Simulation summary

* CuZn2InSe4 (I-4): r2SCAN+rVV10 net magnetic moment 0.00 μB/atom
* Ba3SrSb2O9 (P-1): r2SCAN computed band gap 4.14 eV